Computed values

rhombohedral barium bismuthate, As on the O site (AsO), 1 in 18 by r²SCAN+D3(BJ) (remark: doubtful: it includes the strain energy of another functional's geometry) => substitution energy E_sub 2.25 eV
CSi4 in Imm2, No. 44, As on the Si site (AsSi) (site 2 of 5), 1 in 40 by DFT-HSE06 => substitution energy E_sub 1.38 eV
SbScTe4Tl2 in P2/m, No. 10, Pb on the Tl site (PbTl) (site 1 of 2), 1 in 8 by DFT-r2SCAN => substitution energy E_sub 0.66 eV
As5Ga4In2P in Cm, No. 8, Sn on the In site (SnIn) (next to 2 As and 2 P), 1 in 6 by DFT-r2SCAN (remark: doubtful) => substitution energy E_sub 1.41 eV
Pt5Se6Te4 in P-3m1, No. 164, Ga on the Pt site (GaPt) (next to 3 Se and 3 Te), 1 in 20 by vdW-DF2 (remark: doubtful: it includes the strain energy of another functional's geometry) => substitution energy E_sub -0.21 eV
GeTiZr in I4/mmm, No. 139, W on the Ti site (WTi), 1 in 10 by rev-vdW-DF2 (remark: doubtful: it includes the strain energy of another functional's geometry) => substitution energy E_sub 0.48 eV
CuGa2LaPt4 in R-3m, No. 166, Si on the Ga site (SiGa), 1 in 8 by DFT (LDA) (remark: doubtful: it includes the strain energy of another functional's geometry) => substitution energy E_sub -0.29 eV
β-diniobium carbide in P-31m, No. 162, Rh on the Nb site (RhNb), 1 in 18 by DFT (LDA) (remark: doubtful: it includes the strain energy of another functional's geometry) => substitution energy E_sub 0.99 eV
LaMo2O8Rb in P4/nnc, No. 126, Ca on the Rb site (CaRb), 1 in 4 by DFT-r2SCAN => substitution energy E_sub -0.54 eV
BaCaMg in I4mm, Zn substituting for Mg, 1 in 9 by DFT-r2SCAN => substitution energy E_sub -0.21 eV
Al12Mn in Im-3, No. 204, vanadium on the Mn site, 1 in 4 by DFT-r2SCAN => substitution energy E_sub -0.15 eV
As2Pd7Zr in I4/mmm, No. 139, W on the Zr site (WZr), 1 in 5 by MACE-MPA-0 (machine-learned potential) => substitution energy E_sub 3.51 eV
Ge3SiC4 in Pm, Ga substituting for Si, 1 in 4 by SG4 (remark: doubtful: it includes the strain energy of another functional's geometry) => substitution energy E_sub 0.05 eV
C2Nb3P2Ti in P3m1, No. 156, Bi on the P site (BiP) (next to 3 Nb and 3 Ti), 1 in 8 by r²SCAN+SOC (remark: doubtful: it includes the strain energy of another functional's geometry) => substitution energy E_sub 3.50 eV
1T-titanium ditelluride, Pt on the Ti site (PtTi), 1 in 9 by rev-vdW-DF2 => substitution energy E_sub 1.70 eV
Al4Au3IrLa2 in C222, No. 21, Ga on the Au site (GaAu) (4-fold site), 1 in 9 by vdW-DF-C09 (remark: doubtful: it includes the strain energy of another functional's geometry) => substitution energy E_sub 0.35 eV
InAl5As3Sb3 in P3m1, Si substituting for In, 1 in 4 by DFT-r2SCAN => substitution energy E_sub 1.62 eV
C3HfNTi3 in R3m, No. 160, Na on the Hf site (NaHf), 1 in 4 by PET-OMat-S (machine-learned potential) => substitution energy E_sub 5.02 eV
AgInTe2 in I-42d, I substituting for Te, 1 in 16 by DFT-r2SCAN (remark: doubtful) => substitution energy E_sub 0.56 eV
BiRuSc2 in P4/mmm, No. 123, Zr on the Sc site (ZrSc), 1 in 16 by DFT-r2SCAN => substitution energy E_sub 0.45 eV
Ag7Cu2In3 in Pm, No. 6, Cd on the In site (CdIn) (12-fold site), 1 in 9 by DFT (LDA) (remark: doubtful: it includes the strain energy of another functional's geometry) => substitution energy E_sub -0.02 eV
CHf2NZr2 in Cmmm, No. 65, Se on the N site (SeN), 1 in 4 by DFT-HSE06 => substitution energy E_sub 2.71 eV
Hf3Zn3N in Fd-3m, Co substituting for Zn (12-fold site), 1 in 12 by DFT-PBEsol => substitution energy E_sub -0.06 eV
antiperovskite CSnY3, In on the Sn site (InSn), 1 in 8 by DFT (LDA) (remark: doubtful: it includes the strain energy of another functional's geometry) => substitution energy E_sub 0.47 eV
LaSnZn in P6_3/mmc, No. 194, Hf on the La site (HfLa) (site 1 of 2), 1 in 12 by r²SCAN+SOC => substitution energy E_sub 2.77 eV
HfS2Se2V, In on the vanadium site (In(V)) in a sheet, 1 in 6 by DFT-r2SCAN => substitution energy E_sub 1.75 eV
MgAl2O4 (magnesium aluminate) in I4_1/amd, No. 141, Se on the Mg site (SeMg), 1 in 4 by DFT-PBEsol => substitution energy E_sub 7.74 eV
CuIn2S2Se2 in C2, Br substituting for Se, 1 in 10 by N12 (remark: doubtful: it includes the strain energy of another functional's geometry) => substitution energy E_sub -0.93 eV
Hf2S7SeSn2 in Pm, No. 6, Al on the Sn site (AlSn) (next to 4 S and 2 Se), 1 in 4 by PET-OMat-S (machine-learned potential) (remark: doubtful: it includes the strain energy of another functional's geometry) => substitution energy E_sub -0.74 eV
Al6Sr5 in P-6m2, No. 187, La on the Sr site (LaSr) (14-fold site), 1 in 20 by OFR2 (remark: doubtful: it includes the strain energy of another functional's geometry) => substitution energy E_sub -0.59 eV
CHf3P in Cmcm, No. 63, S on the C site (SC), 1 in 6 by PET-MAD-S 1.6 (machine-learned potential) => substitution energy E_sub -0.15 eV
Ca4Al6O13 (tetracalcium trialuminate) in I-43m, No. 217, Hg on the Al site (HgAl), 1 in 12 by PBEsol+D3(BJ) (remark: doubtful: it includes the strain energy of another functional's geometry) => substitution energy E_sub 9.00 eV